We ran r2SCAN+SOC on La<sub>4</sub>Zn<sub>3</sub>Ga in #166 and found that its density of states within about 0.2 eV of the Fermi level is 1.054 states/eV per atom.

We ran SCC-DFTB (tight binding) on Ag<sub>4</sub>Si(001) surface in #114 (8.6 Å film) and found that its density of states within about 0.2 eV of the Fermi level is 0.328 states/eV per atom.